Computed values

We ran transition-state theory on r2SCAN+rVV10 on tetrakis(dimethylamido)hafnium adsorbed on a full inhibitor layer of 1,2,4-triazole (bound by triazole + OH* → C2H2N3* + H2O; 4.2 per nm²), less one molecule per cell, on amorphous HfO₂ with 6.7 OH per 100 Å² of surface (1.19 nm² cell, gas at 10 Pa) (remark: not checked against measurements; one patch of a glass that a learned potential made; with estimated vibrations) and found that its log10 of the equilibrium fractional coverage by the intact molecule, ignoring reactions (250 °C) is -9.4.
We ran transition-state theory on r2SCAN+rVV10 on bis(ethylcyclopentadienyl)ruthenium adsorbed on a full inhibitor layer of 1,2-ethanedithiol (bound by ethanedithiol → C2H5S2* + ½ H2; 3.4 per nm²) on clean TiN(100) (1.78 nm² cell) (remark: not checked against measurements; the reference layer relaxed to a lower form; with estimated vibrations) and found that its Arrhenius activation energy of molecular desorption (250 °C) is 0.76 eV, its log10 of the prefactor of molecular desorption in s⁻¹ (250 °C) is 18.2, its log10 of the rate constant of molecular desorption in s⁻¹ (150 °C) is 9.2, its log10 of the rate constant of molecular desorption in s⁻¹ (250 °C) is 11.0 and its log10 of the rate constant of molecular desorption in s⁻¹ (350 °C) is 12.1.